Computed values

## Σ3 (55-1)/(117)[1-10] asymmetric tilt grain boundary in fcc Cu, tension along z (GB normal) at 0 K, ε$_{xx}$ = ε$_{yy}$ = 0, 53-site bicrystal, min. width 2.5 Å, inter-GB distance 13 Å, ENCUT = 450 eV, ε$_{zz}$ referred to the pure bicrystal length, σ$_{zz}$ > 0 for tension
RPBE results
tensile stress at 13.5% strain: 10.9 GPa